EuSrO2 (P4/mmm), (110) surface, 5.1 Å film by r2SCAN → net magnetization 1.7 Bohr magnetons per atom
rhombohedral KLaO₂ (R3̄m, No. 166), substitutional barium impurity at the lanthanum site, 1/7 substitution by BLYP → cell spin magnetic moment 1 μB, maximum local spin moment 0.127 μB
rhombohedral Ti₂CN (R3̄m, No. 166) by PBE → a-axis length 3.034 Å, c lattice constant 29.74 Å
orthorhombic WMoSi₄(100) (Cmmm, No. 65), 9.0 Å slab by PBEsol (remark: doubtful: it includes the strain energy of another functional's geometry) → surface energy 2.5 J/m²
tetragonal LiSrAl₂InP₄ (P4̄2m, No. 111) by PET-OMat-S (machine-learned potential) → cell volume per atom 24 Å3/atom
orthorhombic Ta₂NbN₃ (Imm2, No. 44) by PBEsol → average DOS within approximately ±0.4 eV of the Fermi level 0.118 states/eV per atom
Al5PAs4 (I-4), (100) surface, 4.5 Å film by LDA → computed band gap E_g 0.7 eV
rhombohedral PbSnSSe(112̄0) (R3m, No. 160), 8.4 Å slab by PBEsol → surface energy 0.3 J/m²
CdI2-type HfSe₂, nanosheet, layer count 3 by LDA → IP 5.7 eV
trigonal TiZr₂N₃ (P3̄m1, No. 164), neutral nitrogen vacancy (next to 6 Zr), periodic cell with 24 atoms by optB88-vdW → average DOS within approximately ±0.4 eV of the Fermi level 0.412 states/eV per atom
trigonal WSiC₂ (P3m1, No. 156), substitutional gallium impurity at the silicon site (site 2 of 3), 1/12 substitution by PBE → substitution energy 1.1 eV
trigonal InAl₃P₄ (P3m1, No. 156), neutral phosphorus self-interstitial, periodic cell with 32 atoms by PBE → maximum host-atom displacement 1.259 Å